{"compound": "a single Hf adatom at an A step (with a square microfacet) of Ag(111)", "method": "transition-state theory on PBEsol with r2SCAN+rVV10's prefactor", "remark": "the same calculation in r2SCAN+rVV10 missed its lab check on barriers; the adatom is metastable, as it's lower once it enters or rearranges the surface; the prefactor is assumed, and may be tenfold off; only a scale, as the barrier is under 3 kT", "step-edge exchange rate per path for adatom descent at 25 °C [s⁻¹]": 1.3e+12, "step-edge exchange rate per path for adatom descent at 100 °C [s⁻¹]": 1.3e+12, "step-edge exchange rate per path for adatom descent at 250 °C [s⁻¹]": 1.3e+12, "step-edge exchange rate per path for adatom descent at 400 °C [s⁻¹]": 1.3e+12}
{"compound": "a single Mn adatom at an A step (with a square microfacet) of Rh(111)", "method": "transition-state theory on PBEsol", "remark": "the same calculation in r2SCAN+rVV10 missed its lab check on barriers; the prefactor is assumed, and may be tenfold off", "step-edge exchange rate per path for adatom descent at 25 °C [s⁻¹]": 92, "step-edge exchange rate per path for adatom descent at 100 °C [s⁻¹]": 11000, "step-edge exchange rate per path for adatom descent at 250 °C [s⁻¹]": 2.7e+06, "step-edge exchange rate per path for adatom descent at 400 °C [s⁻¹]": 5.6e+07}
{"compound": "Al monomer at a close-packed step on Au(100)", "method": "transition-state theory on PBEsol with r2SCAN+rVV10's prefactor", "remark": "the same calculation in r2SCAN+rVV10 missed its lab check on barriers; the prefactor is assumed, and may be tenfold off", "step-edge exchange rate per path for adatom descent at 25 °C [s⁻¹]": 6e+06, "step-edge exchange rate per path for adatom descent at 100 °C [s⁻¹]": 1e+08, "step-edge exchange rate per path for adatom descent at 250 °C [s⁻¹]": 2.5e+09, "step-edge exchange rate per path for adatom descent at 400 °C [s⁻¹]": 1.5e+10}
{"compound": "isolated Al adatom at the A-type step (square microfacet) of Re(0001)", "method": "transition-state theory on PBEsol with r2SCAN+rVV10's prefactor", "remark": "the same calculation in r2SCAN+rVV10 missed its lab check on barriers; the prefactor is assumed, and may be tenfold off", "step-edge exchange rate per path for adatom descent at 25 °C [s⁻¹]": 650, "step-edge exchange rate per path for adatom descent at 100 °C [s⁻¹]": 58000, "step-edge exchange rate per path for adatom descent at 250 °C [s⁻¹]": 9.7e+06, "step-edge exchange rate per path for adatom descent at 400 °C [s⁻¹]": 1.7e+08}
{"compound": "isolated Pd adatom at the A-type step (square microfacet) of Ni(111)", "method": "transition-state theory on RPBE", "remark": "the same calculation in r2SCAN+rVV10 missed its lab check on barriers; the prefactor is assumed, and may be tenfold off", "step-edge exchange rate per path for adatom descent at 25 °C [s⁻¹]": 21000, "step-edge exchange rate per path for adatom descent at 100 °C [s⁻¹]": 790000, "step-edge exchange rate per path for adatom descent at 250 °C [s⁻¹]": 5e+07, "step-edge exchange rate per path for adatom descent at 400 °C [s⁻¹]": 5e+08}
{"compound": "a single Ir adatom at a B step (with a triangular microfacet), with Zn in every second site of its edge, of Ir(111)", "method": "transition-state theory on RPBE with r2SCAN+rVV10's prefactor", "remark": "the same calculation in r2SCAN+rVV10 missed its lab check on barriers; the adatom is metastable, as it's lower once it enters or rearranges the surface; the added element's arrangement is assumed; the prefactor is assumed, and may be tenfold off", "step-edge exchange rate per path for adatom descent at 25 °C [s⁻¹]": 22000, "step-edge exchange rate per path for adatom descent at 100 °C [s⁻¹]": 910000, "step-edge exchange rate per path for adatom descent at 250 °C [s⁻¹]": 6.2e+07, "step-edge exchange rate per path for adatom descent at 400 °C [s⁻¹]": 6.5e+08}
{"compound": "a single Sn adatom at a B step (with a triangular microfacet) of Pd(111)", "method": "transition-state theory on RPBE with PBEsol's prefactor", "remark": "the same calculation in r2SCAN+rVV10 missed its lab check on barriers; the slab's magnetism may be an artefact; the prefactor is assumed, and may be tenfold off", "step-edge exchange rate per path for adatom descent at 25 °C [s⁻¹]": 7.6e+08, "step-edge exchange rate per path for adatom descent at 100 °C [s⁻¹]": 3.6e+09, "step-edge exchange rate per path for adatom descent at 250 °C [s⁻¹]": 2.1e+10, "step-edge exchange rate per path for adatom descent at 400 °C [s⁻¹]": 5.7e+10}
{"compound": "single Ni adatom at a triangular-microfacet step edge (B step) on the (0001) face of Zr", "method": "transition-state theory on RPBE with PBEsol's prefactor", "remark": "the same calculation in r2SCAN+rVV10 missed its lab check on barriers; the adatom is metastable, as it's lower once it enters or rearranges the surface; the program warned about an electronic state; the slab's magnetism may be an artefact; the prefactor is assumed, and may be tenfold off", "step-edge exchange rate per path for adatom descent at 25 °C [s⁻¹]": 1.6e+06, "step-edge exchange rate per path for adatom descent at 100 °C [s⁻¹]": 3e+07, "step-edge exchange rate per path for adatom descent at 250 °C [s⁻¹]": 8.4e+08, "step-edge exchange rate per path for adatom descent at 400 °C [s⁻¹]": 5.4e+09}